MgZn7Se8 (F-43m, no. 216), Li_Mg center, alloy with an ordered atomic arrangement by HSE06 hybrid DFT (remark: the host's gap may be too narrow; not checked against measurements) -> (+/-) CTL above the VBM 0.14 eV, (+/-) CTL below the CBM 2.36 eV
amorphous InGaZnO4 quenched at 3 K/ps, Ga atom (bonded to 4 O; 3.60 Å from the defect) at an O vacancy (charge +2; the missing O was bonded to 1 Ga and 2 Zn; nearest metals Zn at 2.1 Å, Ga at 2.1 Å, Zn at 2.9 Å, In at 2.9 Å and Ga at 3.1 Å) by HSE06 on r2SCAN geometries (remark: such values missed their lab check; a learned potential made the glass; includes a lasting rearrangement of the glass) -> ⁷¹Ga QCC (C_Q) -21.6 MHz
uncovered (111) face of copper, C atom (in a molecule with no bond to the surface; bonded to H and 2 C; one of 2 alike) of intact adsorbed pyrrole, adsorbed at a surface density of 1.14 × 10¹⁴ per cm² by r2SCAN ΔSCF on r2SCAN+rVV10 geometries (remark: its lab check passed, but had no case like this; a charge-transfer final state, so the main line may lie higher) -> C 1s core-level binding energy (CLBE, Fermi-level reference, aligned to one measured peak) 284.60 eV
GeH2(OH)–SGeH3 + H2O (aqueous Ge–S cleavage, GeS2 cluster model), neat H₂O, 3 added explicit H₂O, associative route other than the lowest-lying one located by r2SCAN-D4/SMD//B3LYP-D4 (remark: this method missed its lab check; rough, as a constrained structure stands in for a saddle) -> free energy of activation ΔG_act (25 °C, max. rise from reactants or any prior minimum) 85.9 kJ mol⁻¹
amorphous SiOCN containing 11 atomic percent hydrogen (modeled as Si40O40N18C10H14), reaction Si-N + H2S → Si-SH + H-N of one molecule with one Si-N bond, at one Si–N bond (1.72 Å) chosen for its low-lying transition state, where the attacked Si has 1 O and 3 N neighbors and the leaving N has 1 H and 2 Si, at 116° and 116° to the bond by r2SCAN+rVV10 (remark: barely checked against measurements; the glass is a bond-switching model; probably about 0.2 eV too low, to judge by coupled cluster on molecules; the attacked bond doesn't fully break) -> saddle-point energy (isolated molecule + pristine glass taken as zero) 0.14 eV, ETS − E(lowest state of the molecule beside the bond) 0.68 eV
cubic diamond (carbon), Mo_C center, charge +2, atom: C with 3 C at 1.47 to 1.62 Å and 1 Mo at 1.81 Å, 1.8 Å from the defect by r2SCAN ΔSCF (remark: such values missed their lab check; one k-point can split like atoms by about 0.3 eV) -> binding-energy shift of the C 1s photoemission peak from its position in the defect-free material 1.11 eV, C 1s initial-state CLS vs. defect-free bulk 1.64 eV, final-state term of the C 1s CLS (referenced to the defect-free bulk) -0.53 eV
niobium nitride (P-6m2, no. 187), beryllium diffusing by the vacancy mechanism, substitutional on the N site, paired with a N vacancy, chemical potentials limited by the elemental phases or spontaneous vacancy formation, competing compounds neglected by optB86b-vdW on r2SCAN geometries (remark: the same calculation in r2SCAN missed its lab check; diffusion in real samples may be far faster) -> activation energy of diffusion with equilibrium vacancies, Nb-rich 4.59 eV, activation energy of diffusion with equilibrium vacancies, N-rich 7.26 eV
Mn in fcc Rh (at the Σ3 (112)[1-10] STGB), substitutional solute on the Rh site, 5.65 atoms nm⁻² by PBEsol + Landauer transport (remark: the same calculation in r2SCAN missed its lab check on pure metals' clean boundaries; the solute hardly binds there; the solute's site lies off the boundary plane; what a magnetic solute adds depends strongly on the functional; may not be converged) -> specific resistance of the spin-up channel 0.856 fΩ m², spin-down channel area-specific resistance 1.38 fΩ m²
fluorinated (10-10) facet of wurtzite-phase ZnO carrying 11.9 F per square nanometre, ligand transfer F* + Al(CH3)2(OCH3) → OCH3* + AlF(CH3)2, which hands OCH3 to a top Zn atom (originally bonded to 4 F and 1 O), 1.34 nm² supercell by r2SCAN+rVV10 (remark: this method missed its lab check on barriers; a higher saddle may lie on the way; a lower path may exist; the surface is metastable, as it has a lower form) -> intrinsic activation energy (relative to the adsorbed reactant) 1.39 eV, transition state energy with respect to the separated reactants -1.09 eV
wurtzite gallium nitride (P6_3mc, no. 186), Pt_Ga center, charge +1, spin 1, about Cs symmetry, nucleus: Ga with 4 N at 1.93 to 1.96 Å, 3.22 Å from the atom with the most spin by PBEsol on HSE06 geometries (remark: the ground state is unsure; the isotropic part lacks core polarization) -> isotropic hf interaction constant a of ⁶⁹Ga -14.9 MHz, axial hyperfine coupling constant b of ⁶⁹Ga (with A∥ = a + 2b) 0.74 MHz
breaking of the Hf-O bond in a cluster model of HfO2, Hf(OH)3-OHf(OH)3, on reaction with F⁻ in the aqueous phase, 4 additional explicit water molecules, 1 M etchant, pathway in which the metal first binds the incoming group by r2SCAN-D4/SMD//B3LYP-D4 (remark: this method missed its lab check; the metal has fewer neighbors than in many solids, so may react far more easily than its film; the metal may hold too few waters; ωB97M-V's barriers on metals are below measured ones; forms with a further bridge, which can be much lower, were left out) -> free energy of activation ΔG_act (25 °C, max. rise from reactants or any prior minimum) 51.3 kJ mol⁻¹, base-10 logarithm of the per-bond Eyring rate in s⁻¹ at 25 °C and an etchant concentration of 1 mol L⁻¹ 3.8
uncovered (0001) face of titanium, C atom (in C2H5S; bonded to 2 H, C and S) of reacted EtSH (split into C2H5S (on Ti) and H (on Ti)), adsorbed at a surface density of 0.84 × 10¹⁴ per cm² by PBEsol ΔSCF on r2SCAN+rVV10 geometries (remark: its lab check passed, but had no case like this; other products may be lower) -> C 1s core-level binding energy (CLBE, Fermi-level reference, aligned to one measured peak) 285.09 eV
MgZnO2(Pmc21):Ta_Mg 6.25%, 1.3×10²¹ cm⁻³, ordered alloy, periodic array of neutral dopants, at the undoped r2SCAN lattice, site symmetry 1, no spin-orbit coupling by HSE06 on r2SCAN geometries (remark: this method missed its lab check; another form is close in energy, and other methods may prefer it) -> rigid-band electron optical mass along [100] of the dopant-free host at the same carrier concentration 0.480 m0, b-axis optical effective mass of the pure host with the Fermi level rigidly shifted to give the same electron density 0.496 m0, optical effective mass along the c axis (undoped host, rigid bands, same electron concentration) 0.488 m0
4H-SiC (P63mc), interstitial Si, 4H polytype, charge +1, spin 1/2, about C1 symmetry, nucleus: Si with 4 C at 1.82 to 2.02 Å and 1 Si at 2.36 Å, with the most spin by r2SCAN on HSE06 geometries (remark: this charge is never the stable one; probably depends on the cell's size; sensitive to the k-mesh) -> Voronoi atomic spin population ρ 0.069 electrons
interstitial O in amorphous In-Ga-Zn oxide (In:Ga:Zn = 2:1:2), at a site where it rests at charge 0 as a peroxide ion, with O bonded to Ga at 1.93 Å, In at 2.32 Å, In at 2.50 Å, and O bonded to Ga at 1.99 Å, Zn at 2.05 Å, Fermi level at the conduction band minimum, against ½O2 by HISS (remark: a learned potential made the glass; not checked against measurements, and a related check on crystals missed; a single hole may be bound too weakly; one site in one model; includes a lasting rearrangement of the glass) -> formation energy in charge state -1 0.30 eV
carbon interstitial near the interface of nitrided SiO2 on polar 4H-SiC surfaces, 1.2 Å into the amorphous SiO2 from interface 1, the Si face, (0001), of 4H-SiC against nitrided SiO2, bonded to 1 C + 1 H at charge +2, bonded to 1 C + 1 H + 2 Si at charge -2 by TASK (remark: one site in one model; the defect moves or rebonds away from this site; not converged with the cell's size; the same calculation in HSE06 missed its lab check) -> U_eff (q = +1) 0.11 eV